Calculated properties

Task: estimate the r2SCAN meta-GGA result for Si at the coincidence boundary between Cu (111) and 3C-SiC (1̄1̄1̄) terminated by C (one solute atom per 0.72 nm², matched at 13:9 surface cells, rotated by 13.9°, SiC strained by -1.4% and -1.4%) (remark: this method missed its lab check; an idealized interface, with no sites tried inside the SiC).
Answer: change in ideal work of separation per segregant atom, Rice-Wang thermodynamic model, segregant on the Cu fracture surface (negative if embrittling) 0.13 eV and areal change in interface separation energy caused by the solute, solute left on the Cu surface 0.03 J/m^2

Task: estimate the scalar-relativistic Hartree-Fock result for a two-atom system of uncharged Mg and Ir in free space (lowest electronic state found, head-on collision, by centre-of-mass energy) (remark: not checked against measurements).
Answer: distance of closest approach r0 at E = 300 eV 0.780 Å, distance of closest approach r0 at E = 1000 eV 0.549 Å and distance of closest approach r0 at E = 3000 eV 0.3802 Å